crystal; case; method; remark; nearest-neighbor distance of Co [Å]
additional cobalt atom in the amorphous Zn₂SiO₄ matrix; in the +1 charge state, mean over the most stable site of each cell; r2SCAN; "this method missed its lab check; a learned potential made the glass; charge or spin leaves the guest in some cells"; 1.94
additional cobalt atom in the amorphous GeS₂ matrix; in the +1 charge state, mean over the most stable site of each cell; r2SCAN; "this method missed its lab check; a learned potential made the glass; the guest binds to a flaw of the glass in some cells; charge or spin leaves the guest in some cells"; 2.29